Computed values

## rhombohedral BaTiO3 (R3m), Li on Ba's site
r2SCAN meta-GGA results
distance from the Li atom to its nearest neighbour, O (charge +3): 1.98 Å
displacement of the Li atom from the lattice site (charge +3): 0.60 Å
distance from the Li atom to its nearest neighbour, O (charge +2): 2.05 Å
displacement of the Li atom from the lattice site (charge +2): 0.86 Å